Simulation summary

compound & symmetry & system & theory & remark & result \\
\hline
reaction Ru(Me-amd)2(CO)2* → Ru(CH3NC(CH3)NCH2)(Me-amd)(CO)2* + H* on Ru(0001) precovered with 15.7 Zn per nm² & - & 1.59 nm² cell, Me-amd: N,N'-dimethylacetamidinate & harmonic transition-state theory on RPBE//rev-vdW-DF2 & may be too fast, as any rise to the separated fragments isn't counted & common logarithm of the reaction probability per molecule striking the surface from the gas at 300 °C -21.3 \\
hydroxylated m-HfO$_{2}$($\bar{1}$11) with 2.3 terminal and 2.3 bridging OH groups per nm² & - & band of the O-H stretch of hydrogen-bonded OH bonded to two Hf (one mode per cell) at the reacting site before the step O-H* + InMe3 → O-InMe2* + CH4, 1.3 nm² surface cell & DFT (PBEsol) & such values missed their lab check in r2SCAN+rVV10 & ν̃_harm 2687 cm⁻¹ \\
a single Bi adatom on bare C54-TiSi2(001) & - & including any reaction with the surface & r2SCAN+rVV10 & this method missed its lab check; it reacts with the surface, and a lower structure may well be missing; the thin slab distorts; the surface is metastable, as it has a lower form & −E$_{ads}$, relative to the free atom (positive for stable adsorption) 3.66 eV \\
ZrO$_2$ in non-crystalline form & - & reaction Zr-O + CH3OH → Zr-OCH3 + H-O of one molecule with one Zr-O bond, single 2.02 Å bond picked for low TS energy, attacked Zr 6-fold coordinated by O, leaving O 3-fold coordinated by Zr with its other bonds at 130° and 132° to this one & PBE0-D3(BJ) on r2SCAN+rVV10 geometries & a learned potential made the glass; the attacked bond doesn't fully break & theoretical E$_{LUMO}$ − E$_{HOMO}$ at Γ for the TS cell 5.91 eV; theoretical Γ-point band gap of the product supercell 5.90 eV \\
Sr$_{5}$Ti$_{4}$O$_{13}$:Ba (Ruddlesden-Popper structure, 4 Ba in place of Sr per 2 f.u.) & - & lowest arrangement found, stress-free, space group Fmm2, the ideal Ruddlesden-Popper cell's axes a ≤ b & DFT (PBEsol) & not checked against measurements & lattice parameter a 3.935 Å; unit cell parameter b 3.935 Å; lattice parameter c 36.058 Å; cell volume per formula unit 279.23 Å3; average cation–anion–cation bond angle between linked octahedra 176.6 degrees \\
initially bare Cu(111), then modified (added H: 27.3 per nm²) & - & recoil ejection of Cu from the surface, kick along the outward normal to the Cu atom, which has 9 Cu-Cu and 4 Cu-H bonds to the surface and lies 0.98 Å below the highest atom, 0.66 nm² cell at 0 K & r2SCAN molecular dynamics & this method missed its lab check on differences between elements' cohesive energies; may be off, as the trajectory didn't conserve energy well; it probably has to squeeze past another atom; from the kinematics of one elastic head-on hit from behind, so not a sputtering threshold & binary-collision lower limit on the He ion energy needed for the threshold recoil 26.3 eV; binary-collision lower limit on the Ne ion energy needed for the threshold recoil 8.02 eV; binary-collision lower limit on the Ar ion energy needed for the threshold recoil 6.19 eV; binary-collision lower limit on the Kr ion energy needed for the threshold recoil 5.98 eV; binary-collision lower limit on the Xe ion energy needed for the threshold recoil 6.68 eV; minimum incident electron energy to transfer the threshold recoil energy 148 keV \\
the reaction SiCH2CHCH2* → CH2CHCH2* + Si* on Ni/Si-terminated NiSi(010) (axes b < a < c) & - & - & harmonic transition-state theory on RPBE//rev-vdW-DF2 & the barrier may be too low, as DFT didn't follow the whole path & log10 of the forward rate coefficient in s⁻¹ at 200 °C 9.4; log10 of the forward rate coefficient in s⁻¹ at 300 °C 10.2; log10 of the forward rate coefficient in s⁻¹ at 400 °C 10.8; log10(k$_{rev}$/s⁻¹) at 300 °C, per site at unit coverages 9.3 \\
titanium diboride & P6/mmm, #191 & Ga-on-B substitution (GaB), chemical potentials bounded by the elemental phases or spontaneous vacancy formation, competing compounds not considered & optB86b-vdW on r2SCAN geometries & not checked against measurements; may not be converged with the cell's size & defect formation energy of dissolved Ga, Ti-rich chemical potentials, bulk Ga reference 2.50 eV; defect formation energy of dissolved Ga, B-rich chemical potentials, bulk Ga reference 4.14 eV \\
hexagonal La2O3 & P-3m1 & Sb on La's site, net spin 0 μB at charge +2 and 1 μB at charge +1, in a metastable form at charge +2 & HISS & one charge is never the lowest (negative U); this method missed its lab check & (+2/+1) double donor level above the valence band 2.43 eV; (+2/+1) double donor level below the conduction band 3.47 eV \\
bare rutile TiO2(110) & - & ordered monolayer of the sulfonic acid C12H26O3S (R-SO3H → RSO3* + H*, R = dodecyl, H* on a surface anion), 5.23 molecules per nm², 2 per cell & optB88-vdW on rev-vdW-DF2 geometries & this kind of calculation missed its lab check; sensitive to the slab's thickness; such changes were mostly too negative; not every molecule is bonded to the surface; protons moved, so the layer isn't quite the equation's product & work function shift ΔΦ on coating (vacuum-level step, excluding band bending) -1.17 eV \\
otherwise H-saturated Ge(001)(2×1) & - & reaction Si3H8(g) → Si2H5* + SiH3* (dissociative adsorption; Si2H5 goes to the Ge atom and SiH3 to the Sn atom) at the two atoms of one dimer (bare Ge and bare Sn), 2.56 nm² supercell & RPBE//r2SCAN+rVV10 & r2SCAN+rVV10 missed its lab check on barriers; one fragment hasn't reached its own site & E$_{a}$ from the adsorbed state 0.71 eV; E$_{TS}$ relative to separated reactants 0.94 eV; overall kinetic barrier (largest cumulative energy climb between any state and a later one) 0.94 eV \\
Al3Sc & Pm-3m & randomly placed S atoms on Al sites, 2.9 per 100 lattice sites, or 4% of the Al sites & DFT (PBEsol) & - & typical S–S nearest-neighbor distance 4.70 Å; typical separation of S from its nearest Sc neighbour 2.76 Å; typical separation of S from its nearest Al neighbour 2.57 Å; typical Sc–Sc nearest-neighbor distance 4.04 Å; typical separation of Sc from its nearest Al neighbour 2.85 Å; typical Al–Al nearest-neighbor distance 2.85 Å \\
N$_{5}$Ta$_{4}$ & I4/m, #87 & vanadium-on-Ta substitution, chemical potentials bounded by the elemental phases or spontaneous vacancy formation, competing compounds not considered & DFT (r2SCAN) & not checked against measurements & defect formation energy of dissolved V, Ta-rich chemical potentials, bulk V reference -0.09 eV; defect formation energy of dissolved V, N-rich chemical potentials, bulk V reference -2.05 eV \\
Si-N bond scission by aqueous HF in SiF$_{3}$-NHSi(NH$_{2}$)$_{3}$ (a model cluster for Si3N4) & - & 3 additional explicit water molecules, 1 M etchant, associative mechanism & B3LYP-D4/C-PCM & this method missed its lab check; another path, with a much lower barrier, may be taken instead; ωB97M-V's Si-N barriers are far below those from measured etch rates & Gibbs free energy rise ΔG (25 °C, between the two barrier-defining points of ωB97M-V) 48.0 kJ mol⁻¹ \\
polar orthorhombic (Pca21) Hf$_{0.75}$Zr$_{0.25}$O$_{2}$ with Si on 6.25% of the cation sites & - & fully relaxed at zero stress, one Hf$_{23}$Zr$_{7}$Si$_{2}$O$_{64}$ special quasirandom structure, uniform switching path that exchanges the polar and spacer layers & DFT (r2SCAN) & the same calculation in r2SCAN+rVV10 missed its lab check; real films switch at far lower fields & intrinsic coercive field from the maximum slope of the switching path, forward 7.4 MV/cm; intrinsic coercive field from the maximum slope of the switching path, backward 11.4 MV/cm \\
w-Al$_{0.500}$Zn$_{0.250}$Hf$_{0.250}$N with a 180° domain wall on (10$\bar{1}$0) & - & zigzag IDB*, single disorder realization, 216 sites & r2SCAN+rVV10 & - & single-domain lattice constant a 3.272 Å; single-domain lattice constant c 5.073 Å \\